DFT results

| compound | space group | system | method | volume [Å³/atom] |
|---|---|---|---|---|
| Ga6N2P3As | No. 156 | - | r²SCAN | 18 |
| TiCu3LiTe4 | No. 215 | biaxially strained by +3% in the (111) plane | GGA-PBEsol | 25 |